α-cristobalite SiO2(101) with 4.9 single silanols per nm², surface O atom (bonded to H and Si, and to Hf of the adsorbate; 0.1 Å above the adsorbate-free surface's top heavy atom) beside the adsorbed product of the step O-Hf(NEtMe)2(OH)* + H2O → O-Hf(NEtMe)(OH)2* + HNEtMe (earlier: Hf(NEtMe)4 binds at O-H and loses NEtMe as HNEtMe, then H2O replaces the grafted group's NEtMe with OH, releasing HNEtMe), coverage 0.61 per nm² by r²SCAN+rVV10 (remark: the product may have lower forms) -> O–H bond length 0.97 Å, O–Si bond length 1.66 Å, surface–adsorbate O–Hf bond length 2.41 Å
monoclinic hafnium oxide (space group P2₁/c, monoclinic), N atom occupying an O lattice site adjacent to a Sr atom occupying a Hf lattice site, charge -1, at a 3-fold site of O, C1 symmetry, local vibrational mode: the only one by RPBE at r²SCAN's lattice (remark: its lab check passed, but had no case like this; may lie within the host's longitudinal optical band) -> harm. freq. 820 cm^-1
amorphous InGaZnO4 (cooled at 270 K/ps), Zn atom (bonded to 4 O; 3.25 Å from the defect) at an O vacancy (charge +2; the missing O was bonded to 3 In and 1 Zn; nearest metals In at 1.8 Å, Zn at 2.2 Å, In at 2.4 Å, In at 2.6 Å and Zn at 3.3 Å) by LAK on r²SCAN geometries (remark: such values missed their lab check; a learned potential made the glass; includes a lasting rearrangement of the glass) -> ⁶⁷Zn NQCC (C_Q) 21.6 MHz
CCHCHCHC adsorbed on Ru(10-15) by optB88-vdW//rev-vdW-DF2 (remark: the same calculation in rev-vdW-DF2 missed its lab check) -> formation energy relative to CH₄(g) and H₂(g) 3.62 eV